First-principles data

DFT (r2SCAN) gives interstitial O in amorphous Ga2O3 (at a site where it rests at charge 0 as a peroxide ion, with O bonded to Ga at 1.92 Å, Ga at 2.08 Å, and O bonded to Ga at 1.89 Å, Ga at 2.10 Å, Fermi level at the conduction band minimum, against ½O2) (remark: a learned potential made the glass; not checked against measurements, and a related check on crystals missed; one site in one model; includes a lasting rearrangement of the glass) an E_f (q = -2) of -1.75 eV.
r2SCAN with half a core hole gives an O atom (neighbours Ga at 1.83 Å (which has 4 O), Zn at 1.98 Å (4 O), In at 2.18 Å (3 O); 3.72 Å from the defect) at an O vacancy (charge 0; the missing O was bonded to 3 In; nearest metals In at 1.9 Å, In at 2.0 Å, In at 3.0 Å, Zn at 3.3 Å and In at 3.6 Å) in a-InGaZnO₄ (low density, 4.75 g/cc) (1 eV smearing, energy calibration from the experimental ZnO peak position) (remark: such values missed their lab check; a learned potential made the glass) an O K-edge onset energy (σ = 0.25 Mb) of 531.20 eV, a normalized first moment of the O K-edge XAS spectrum over 528–548 eV of 538.55 eV, an O K-edge XAS peak position (1st of 4 peaks) of 534.7 eV, an E_peak (O K-edge XAS, 2nd of 4 peaks) of 536.0 eV, an O K-edge absorption peak energy (3rd of 4 peaks) of 538.6 eV and a photon energy of the 4th of 4 absorption maxima at the oxygen K edge of 542.2 eV.
transition-state theory on ωB97M-V predicts that the gas-phase reaction SbBr3 + NH3 → SbBr2(NH2) + HBr (remark: not checked against measurements; the saddle lies below the separated products; the barrier from the reactants' complex may be much higher) has a log10(k′/s⁻¹), with k′ the pseudo-first-order rate constant at 100 Pa co-reactant and 200 °C of -3.3, a log10(k′/s⁻¹), with k′ the pseudo-first-order rate constant at 100 Pa co-reactant and 300 °C of -2.2 and a log10(k′/s⁻¹), with k′ the pseudo-first-order rate constant at 100 Pa co-reactant and 400 °C of -1.4.
r2SCAN molecular dynamics predicts that one impact of a neutral 25 eV H atom on rearranged form of amorphous SiO2 with F (incident along the normal, aimed at a point 0.1 Å from the highest Si atom, on a line that passes 0.89 Å from F 0.8 Å above the top and 0.10 Å from Si 0.4 Å below the top, slab at 0 K, depths below the host's highest atom, negative above it) (remark: one trajectory, not a mean; a learned potential made the glass) has a kinetic energy of the substrate at t = 5.6 fs of 0.88 eV, a kinetic energy of the substrate at t = 6.4 fs of 1.85 eV, a kinetic energy of the substrate at t = 7.4 fs of 1.95 eV, a kinetic energy of the substrate at t = 8.4 fs of 1.77 eV, a kinetic energy of the substrate at t = 9.3 fs of 1.55 eV and a kinetic energy of the substrate at t = 10.3 fs of 1.32 eV.
optB88-vdW//rev-vdW-DF2 predicts that the reaction CF3C(O)2CHC(CF3)O* → CHC(CF3)O* + CF3C(O)O* on Rh(111) (remark: not checked against measurements) has a reaction energy with each species adsorbed separately of -0.88 eV.
RPBE//rev-vdW-DF2 gives the surface reaction AlH(CH₃)₂(a) → AlH(CH₃)(a) + CH₃(a) on Al-terminated θ-CuAl₂(001) with a pre-existing CH₃ adlayer of density 6.8 nm⁻² (surface cell area 1.46 nm²) (remark: this method puts whole depositions too far uphill; the surface itself rearranges; the layer rearranges into a higher form than its reference, and a lower one may exist) a reaction energy with each species adsorbed separately of 0.27 eV.
r2SCAN+rVV10 predicts that the reaction [C6H5N]H* + Ru(EtCp)2 → [C6H5N]Ru(EtCp)* + EtCpH (Ru(EtCp)2 = bis(ethylcyclopentadienyl)ruthenium) at a full inhibitor layer of aniline (bound by aniline + OH* → C6H6N* + H2O; 3.6 per nm²) on wurtzite CoO(0001) with 5.7 bridging OH per nm² (a model of cobalt's native oxide) (1.40 nm² cell) (remark: not checked against measurements; from a constrained structure, not a true saddle) has a ΔE‡ relative to the separated reactants of 4.86 eV and an E_a from the adsorbed state of 5.61 eV.
r2SCAN+rVV10//rev-vdW-DF2 gives dissociation of adsorbed SiH₃OC(CH₃)(CHC(CH₃)(O)) into acac* and SiH₃* on Ir(211) (acac: acetylacetonate) (remark: the same calculation in rev-vdW-DF2 missed its lab check; the path may rise further; the barrier may be far too high, as the path may not begin at the reactant's lowest pose; it probably has a faster way to split; only an estimate, as no saddle converged; a reactant or product has no intact minimum; further bonds break past the saddle) a transition-state energy referenced to the vapor-phase reactant of -2.98 eV.
RPBE on rescaled rev-vdW-DF2 geometries predicts that Ag in place of one Ni atom 1.7 Å below the Ni/Si-terminated NiSi(111) surface (axes b < a < c) (remark: the same calculation in rev-vdW-DF2 missed its lab check on pure metals; metastable, as the impurity lies lower away from the site) has an E_f(Ag_Ni) vs. solid Ag and FM bulk Ni of 2.09 eV and an E_segr from a like site at 4.0 Å depth to this site (negative if exothermic) of -0.25 eV.
DFT (PBEsol) gives t-phase Hf₀.₅Zr₀.₅O₂ (space group P42/nmc) with 6.25 cation% Al and 6.25 cation% Ta (0 GPa, Hf₁₄Zr₁₄Al₂Ta₂O₆₄ quasirandom supercell, single configuration) (remark: the same calculation in r2SCAN+rVV10 missed its lab check; the tetragonal cell is distorted, and is tetragonal only on average) a relative energy with respect to the ferroelectric Pca2_1 phase of 17.7 meV per formula unit.
PBEsol ΔSCF on r2SCAN+rVV10 geometries predicts that bare monoclinic HfO2(-111) (remark: its lab check passed, but had no case like this) has an O 1s binding energy (interior line, about 4 Å deep, referenced to the vacuum level, calibrated to one measured line) of 535.65 eV.
rev-vdW-DF2 predicts that CH3NCH2 adsorbed on Al/Ni-terminated NiAl(110) (remark: this method missed its lab check) has a chemisorption or physisorption energy (negative if bound) of -1.15 eV and a formation energy relative to CH₄(g), NH₃(g) and H₂(g) of 1.96 eV.
RPA@PBEsol//r2SCAN+rVV10 predicts that the reaction HBr(g) → HBr(surface, split or whole) on initially bare MgO(100) surface at HBr coverage of 8.5 nm⁻² (1.41 nm² surface cell) (remark: not checked against measurements; a rebuilt layer, which a real surface needn't reach) has an average ΔE of reaction over the coverage range from zero to the present coverage of -1.16 eV.
hybrid DFT (HSE06) predicts that an ordinary bond between two As atoms in the near-interface region of Al₂O₃ on (001)-oriented, As-terminated In₀.₅Ga₀.₅As (1.2 Å deep in In₀.₅Ga₀.₅As, interface 1, top As-terminated In₀.₅Ga₀.₅As(001)/Al₂O₃ interface) (remark: one site in one model; one charge is only metastable; this method missed its lab check) has an E_t − E_v (+2/+1), In₀.₅Ga₀.₅As of -0.19 eV and an E_t − E_v (+1/0), In₀.₅Ga₀.₅As of -0.18 eV.
LAK on r2SCAN geometries predicts that ZnO (space group P63mc) with 1.39% In occupancy of the Zn sites (5.9×10²⁰ In atoms per cm³) (regularly spaced neutral dopants, constrained to the pristine r2SCAN cell, no SO coupling) (remark: not checked against measurements) has a free-electron density normalized to the dopant density (n/N_dop) of 1.
HSE06 ΔSCF on r2SCAN+rVV10 geometries gives a surface O atom (bonded to 2 H and Zr; donating an H bond to O; 0.9 Å above the adsorbate-free surface's top heavy atom) beside reacted MeSO3H (split into CH3O3S (on Zr) and H (on O)) on hydroxylated monoclinic ZrO2(-111), with 4.5 bridging OH per nm² (coverage 0.75 per nm²) (remark: its lab check passed, but had no case like this; other products may be lower) a binding energy E_b of the oxygen 1s level with respect to the vacuum level of the surface without adsorbates (calibrated to one measured line) of 538.72 eV and a XPS chemical shift of O 1s from the substrate component of 4.09 eV.